First-principles data

HfCl4 adsorbed on a full inhibitor layer of butanal (bound by butanal → C4H7O* + H*; 3.8 per nm²), less one molecule per cell, on bare C54-TiSi2(001) (1.57 nm² cell) was studied in r2SCAN+rVV10 (remark: the inhibitors move aside, over an unknown barrier; the slab has a lower form), where its shortest distance from the molecule's Hf to the surface's Si equals 2.82 Å, its shortest distance from the molecule's Cl to the surface's Ti equals 2.40 Å, its shortest distance from the molecule's Hf to an inhibitor's O equals 2.08 Å, its height of the precursor's Hf above the undisturbed layer's top heavy atom equals -2.3 Å and its net Bader charge of the adsorbed molecule equals -0.35 e.